| Crystal | Symmetry | System | Functional | Remark | Surface formation energy [J/m2] |
|---|---|---|---|---|---|
| MoCr3Rh4 intermetallic | I4/mmm | (100)-oriented surface, 7.5-Å-thick slab | DFT-LDA | not the ground state; doubtful: it includes the strain energy of another functional's geometry | 3.39 |
| monoclinic HfO2 (110) surface | - | 10.8-Å-thick slab | SevenNet-l3i5 (machine-learned potential) | - | 1.31 |
| CdZn3Se2Te2 | P3m1 | (11-20) surface, 4.2 Å film | r2SCAN+D3(BJ)-ATM | - | 0.29 |
| Mn2Fe4Ni intermetallic | R-3m | (11-20)-oriented surface, 3.6-Å-thick slab | PET-OMat-S (machine-learned potential) | - | 2.52 |
| CuO | I4/m | (100) surface, 6.8 Å film | DFT (PBEsol) | - | 0.56 |
| Ti3Ru | Immm | (100) surface, 9.2 Å film | r2SCAN meta-GGA | - | 2.49 |
| Ag7Cu3 | P4/mmm | (101) surface, 8.5 Å film | HSE06 hybrid DFT | doubtful: it includes the strain energy of another functional's geometry | 1.06 |
| Fr2HCl (10-10) surface | R-3m | 8.2-Å-thick slab | GAM | doubtful: it includes the strain energy of another functional's geometry | 0.23 |
| vanadium gold aluminum carbide V4AuAlC2 | P-6m2 | (11-20)-oriented surface, 7.2-Å-thick slab | r2SCAN meta-GGA | - | 2.81 |
| MnB4 | Pnnm | (010) surface, 10.7 Å film | DFT (PBEsol) | - | 4.22 |
| Pb6S5Te (110) surface | P2/m | 11.0-Å-thick slab | DFT (PBEsol) | - | 0.42 |
| MoIr2Co | I4/mmm | (100) surface, 5.7 Å film | r2SCAN+rVV10 | doubtful: it includes the strain energy of another functional's geometry | 3.66 |
| SrCu | R-3m | (11-20) surface, 4.3 Å film | r2SCAN+SOC | doubtful: it includes the strain energy of another functional's geometry | 0.67 |
| SrCaAg | C2/m | (001) surface, 21.7 Å film | DFT (PBEsol) | - | 0.58 |
| AuAg8 intermetallic | I4/mmm | (110)-oriented surface, 6.1-Å-thick slab | DFT-LDA | doubtful: it includes the strain energy of another functional's geometry | 1.31 |
| LaSnSe | P4/nmm | (100) surface, 4.2 Å film | DFT (PBEsol) | - | 0.67 |
| Ti2Ni2Ga intermetallic | P4/mbm | (101)-oriented surface, 9.6-Å-thick slab | HSE06 hybrid DFT | doubtful: it includes the strain energy of another functional's geometry | 2.11 |
| Ti2Ru3Sb2 | R3m | (11-20) surface, 10.9 Å film | r2SCAN+SOC | doubtful: it includes the strain energy of another functional's geometry | 1.81 |
| RuFeAl2 intermetallic | Fm-3m | (110)-oriented surface, 6.2-Å-thick slab | r2SCAN meta-GGA | doubtful: it includes the strain energy of another functional's geometry | 1.89 |
| indium telluride In3Te | Pnma | (001)-oriented surface, 16.1-Å-thick slab | HSE06 hybrid DFT | doubtful: it includes the strain energy of another functional's geometry | 0.22 |
| Na4LiI5 | Immm | (100) surface, 8.9 Å film | r2SCAN meta-GGA | - | 0.22 |
| barium strontium aluminum arsenide Ba2SrAl2As4 | C2/m | (010)-oriented surface, 8.3-Å-thick slab | HSE06 hybrid DFT | - | 0.82 |
| Au2Cu3In intermetallic | P-62m | (10-10)-oriented surface, 12.7-Å-thick slab | r2SCAN+SOC | doubtful: it includes the strain energy of another functional's geometry | 1.08 |
| CuSn2 intermetallic | Pnma | (100)-oriented surface, 8.0-Å-thick slab | r2SCAN meta-GGA | - | 0.59 |